First-principles data

## BeCaO$_{2}$ (I$\bar{4}$2d), neutral missing oxygen atom (VO), O-rich limit
r2SCAN results
defect formation energy: 7.2 eV

## La$_{2}$PI$_{2}$ (P$\bar{3}$m1)
r2SCAN+rVV10 results
density: 5.29 g/cm³
energy above competing phases: -53 meV/atom
cohesive energy: 4.81 eV/atom
states at Fermi level: 0.35 per eV per atom

## MgCaLiSiN$_{3}$ (C2/m)
r2SCAN+rVV10 results
elongation of the equilibrium shape: 1.16
flatness of the equilibrium shape: 1.057
share of the equilibrium shape on its main form of face: 24 %
mean surface energy of the equilibrium shape: 1.51 J/m²
formation energy of a 5 nm particle: -1.109 eV per atom
sphericity of the equilibrium shape: 0.93

## Hg$_{2}$AgBS$_{4}$ (Pmn2$_{1}$)
r2SCAN results
bulk modulus: 67 GPa

## In$_{2}$Pt$_{3}$ (P6$_{3}$/mmc)
r2SCAN results
shear modulus: 64 GPa
Young's modulus: 167 GPa

## Cu$_{3}$Te$_{2}$ (P2$_{1}$/m)
r2SCAN results
volume: 20 Å³ per atom

## Ti$_{2}$Hf$_{3}$Sb$_{3}$ (P6$_{3}$/mcm)
RPBE results
remark: −1.51 eV on another face
adsorption energy of CO by RPBE: -1.944 eV

## Hf$_{2}$Te (001) (C2/m)
RPBE results
adsorption energy of H by RPBE: -0.55 eV
adsorption energy of OH by RPBE: -1.59 eV
adsorption energy of H less that of OH by RPBE: 1.04 eV